Calculated properties

Q: What does r2SCAN+D3(BJ) give for VMo₃S₂Se₆ (P3m1, No. 156)?
A: The net spin moment is 0.08 μB/atom.

Q: What does r2SCAN meta-GGA give for AlTe (Fm-3m, No. 225)?
A: The DOS within ~0.2 eV of EF is 0.434 states/eV per atom and the avg. Fermi velocity vF is 9.912 10⁵ m/s.